| Compound | Symmetry | System | Method | Remark | γ_surf [J/m2] |
|---|---|---|---|---|---|
| KCu3S2 (potassium copper sulfide) | #166 | (0001) surface | r²SCAN+rVV10 | may be polar | 0.74 |
| PSe | #14 | (101) surface | r²SCAN+rVV10 | - | 0.15 |
| Nd2SnS4 | I-42d | (211) surface | r2SCAN meta-GGA | - | 0.56 |
| Ti8C3N5 | #166 | (01-12) surface | r2SCAN meta-GGA | - | 1.56 |
| NaSrTaWO6 | #99 | (001) surface | r2SCAN meta-GGA | - | 1.17 |
| (BF3)(SOClF)(CF4)2 | #1 | (100) surface | r²SCAN+D4 | - | 0.07 |
| ScMnCo2Si2 (scandium manganese cobalt silicide) | #11 | (101) surface | r2SCAN meta-GGA | - | 1.65 |
| BePO2N | #4 | (10-1) surface | r2SCAN meta-GGA | - | 0.56 |
| Mg-In compound Mg5In6 | #12 | (20-1) surface | r2SCAN meta-GGA | - | 0.51 |
| wurtsalt ZnZrN2 | - | (11-20) surface | r2SCAN meta-GGA | - | 1.60 |
| RhSnSbO6 | #102 | (100) surface | r2SCAN meta-GGA | - | 1.60 |
| AlNbO3 (aluminum niobium oxide) | #2 | (11-1) surface | r2SCAN meta-GGA | - | 1.02 |